| Formula | Space group | Case | Functional | Remark | Result |
|---|---|---|---|---|---|
| Cd3Hg2Se5 | I-4m2, #119 | -1% [100] uniaxial strain | r2SCAN | - | unit cell dimension c 30.93 Å; D_calc 6.479 g/cc; nearest-neighbor distance averaged over all atoms 2.659 Å; min. Hg–1NN distance 2.672 Å; first-shell Hg bond distance (max.) 2.675 Å; average transverse strain 0.363 % |
| TaMo3Se7Te | P3m1 | at 4.5 GPa | r²SCAN+D3(BJ) | - | average volume per atom 19.8 Å³ per atom |
| Al8P7As | F-43m | - | PET-MAD-S 1.6+D3(BJ) (machine-learned potential) | - | enthalpy of formation -0.70 eV atom⁻¹ |
| Cu2S3SiTeZn | Cm, #8 | - | HISS | - | average volume per atom 20.0 Å³ per atom |
| tetragonal magnesium hydride | - | - | r2SCAN | - | G_VRH 38.48 GPa; Young's modulus E in the Hill approximation 93.31 GPa; elastic stiffness c11 78.07 GPa; elastic stiffness c12 39.15 GPa; elastic stiffness c13 29.88 GPa |
| L-FMg2N | - | - | PBEsol | without LO-TO splitting | maximum zone-center phonon frequency (no LO-TO splitting) 566 1/cm |
| CsRbK2Zn2O4 | Amm2 | - | r2SCAN | - | D_calc 3.588 g/cc; nearest-neighbor distance averaged over all atoms 2.164 Å; unit cell dimension a 5.784 Å; b lattice parameter 5.806 Å; unit cell dimension c 13.54 Å; average distance between Rb and its 5 nearest neighbours 2.898 Å |
| B19 MoRh | Pmma | - | HSE06 | - | average volume per atom 14.2 Å³ per atom |
| NbSn2PtS8 | P2/m | - | rVV10 | - | average volume per atom 22.3 Å³ per atom |
| AgAs2CdLa | P3m1, #156 | - | PBEsol | - | frequency of the lowest Γ-point optical mode (negative values denote imaginary frequencies) 58.43 1/cm |
| Ag2MgO2Se2Sr2 | I4/mmm, #139 | - | AK13 | - | me* 0.38 m_0 |
| Ni2GeO4 (nickel germanate) | Fd-3m, #227 | pressurized to 8 GPa | PBEsol | - | average volume per atom 9.5 Å³ per atom |
| BrCa2CuO2 | R-3m, #166 | - | PET-OMAD-S+D3(BJ) (machine-learned potential) | - | average volume per atom 18.0 Å³ per atom |
| B4Ta2TiZr | Pmm2, #25 | - | TPSS | - | enthalpy of formation -0.83 eV atom⁻¹ |
| Al4P2AsSb | Amm2 | +1.5% biaxial strain in the (001) plane | N12 | - | E_strain 3.529 meV atom⁻¹; mean biaxial stress (tension positive) 1.704 GPa |
| CsI5Na4 | Immm, #71 | - | vdW-DF3-opt1 | - | enthalpy of formation -1.57 eV atom⁻¹ |
| Al3As3In4P4 | R3m, #160 | - | PET-MAD-S 1.6 (machine-learned potential) | - | enthalpy of formation -0.48 eV atom⁻¹ |
| AlAs3In3Sb | Pmm2, #25 | - | PET-OMat-S (machine-learned potential) | without LO-TO splitting | maximum zone-center phonon frequency (no LO-TO splitting) 312 1/cm |
| MnP2 (manganese diphosphide) | P6/mmm, #191 | - | WC | not the ground state | density of states within about 0.4 eV of the Fermi energy 0.814 states/eV per atom; max. atomic spin moment ms 3.597 Bohr magnetons |
| Cd5STe4 | R3m | +0.8% uniaxial strain along [1-100] | HSE06 | - | calculated minimum direct band gap 1.125 eV; E_strain 0.282 meV atom⁻¹; uniaxial tensile stress (negative in compression) 0.341 GPa |
| Br2HY | P63/mmc, #194 | - | r²SCAN+D3(BJ) | without LO-TO splitting | maximum zone-center phonon frequency (no LO-TO splitting) 1125 1/cm |
| CdZn4SeTe4 | R3m | - | Stillinger-Weber (force field) | - | frequency of the lowest Γ-point optical mode (negative values denote imaginary frequencies) 34.68 1/cm |
| AsCaMn2N | Cmcm, #63 | - | PBEsol+DMFT | not the ground state | long-time d-shell moment in the paramagnet (maximum over sites) 1.476 Bohr magnetons; largest equal-time local magnetic moment of any d shell 2.434 Bohr magnetons; quasi-particle mass in units of the bare band mass 3.175 |
| ClF4NO | I4cm, #108 | pressurized to 4.5 GPa | HSE06+D3 | without LO-TO splitting | maximum zone-center phonon frequency (no LO-TO splitting) 2448 1/cm |
| BeS2Zn | P-4m2, #115 | -1.5% [001] uniaxial strain | HSE06+BSE | - | BSE refractive index at 589 nm 2.582 |
| NiSn3Sr | I4mm, #107 | - | WC | - | density of states within about 0.2 eV of the Fermi energy 0.350 states/eV per atom |
| Ba2Mg2SeS3 | Pmm2 | - | r2SCAN | - | enthalpy of formation -2.03 eV atom⁻¹ |
| PbSeTeZn | P3m1, #156 | - | BLYP | - | enthalpy of formation -0.52 eV atom⁻¹ |
| AlPdRhZn | P4mm, #99 | pressurized to 12 GPa | MACE-MPA-0 (machine-learned potential) | - | frequency of the lowest Γ-point optical mode (negative values denote imaginary frequencies) 130.9 1/cm |
| BAl2N3 | Cc | - | PBEsol | - | εs 9.4 |
| Sn4PbSi3 | R3m | on the lattice of Sn4GeSi3 | PBEsol | - | frequency of the lowest Γ-point optical mode (negative values denote imaginary frequencies) 18.51 1/cm |
| Cu2Pt2Ti | I4/mmm, #139 | - | HSE06 | - | average volume per atom 14.2 Å³ per atom |